With DFT-r2SCAN, we obtain for NaPr2IrO6 in P21/c a mean Ir spin moment together with the spin it induces in its surroundings of 2 μB. Calculations on Cs4CdU3O12 in Im-3m with DFT-r2SCAN yield a zz component of the Cs electric-field-gradient tensor in its principal axis system of 3.72 ×10²¹ V/m², an EFG asymmetry (Cs) of 0.00, an absolute value of the nuclear quadrupole coupling constant of cesium of 0.309 MHz, a highest zero-field quadrupole resonance frequency of the Cs nuclei of 0.066 MHz, a zz component of the Cd electric-field-gradient tensor in its principal axis system of 0.00 ×10²¹ V/m² and a zz component of the U electric-field-gradient tensor in its principal axis system of 27.1 ×10²¹ V/m². With DFT-HSE06, we obtain for RbTbSnBr6 in P312 (remark: 4f levels left out) a calculated direct band gap of 4.21 eV, a calculated fundamental gap including spin–orbit effects of 3.98 eV and a calculated minimum vertical band gap in the presence of SOC of 3.98 eV. With r2SCAN+rVV10, we obtain for Rb2UPuS4 in P2/m a Rb 4p electron count per atom (filled states) of 6.0, a barycentre of the filled part of the Rb 4p band referenced to the Fermi energy of -12.39 eV, a U 6d electron count per atom (filled states) of 2.0, a U 5f electron count per atom (filled states) of 3.1, a barycentre of the filled part of the U 5f band referenced to the Fermi energy of -0.63 eV and a Pu 6d electron count per atom (filled states) of 2.0. With DFT-r2SCAN, we obtain for Cs7Nb(SO4)6 in R-3 an absolute value of the nuclear quadrupole coupling constant of sulfur of 10.2 MHz and a highest zero-field quadrupole resonance frequency of the S nuclei of 5.12 MHz. Calculations on CuMg14ZnO16 in Pmmm with DFT-r2SCAN yield an effective mass of electrons along the crystallographic a axis of 1.4 m0 and an effective mass of electrons along the crystallographic b axis of 8.7 m0. Calculations on Li2CaIn in Fm-3m with DFT-r2SCAN yield a Ca 3d projected DOS at the Fermi level (states/eV per Ca atom) of 0.87, an In 5s projected DOS at the Fermi level (states/eV per In atom) of 0.014 and an In 5p projected DOS at the Fermi level (states/eV per In atom) of 1.51. With r2SCAN+rVV10, we obtain for C14H14F2N2NiO10S2 in P-1 an energy above the convex hull of 237 meV per atom, a cohesive energy (E_coh) of 4.85 eV/atom and a crystal density of 2.04 g/cm^3.